| crystal | space group | functional | remark | energy relative to the composition-weighted average of LiNbO3 and NaNbO3 in their R-3 forms [meV atom⁻¹] |
|---|---|---|---|---|
| sodium lithium niobium oxide (NaLiNb2O6) | R3 | HSE06 | doubtful: it includes the strain energy of another functional's geometry | 9.250 |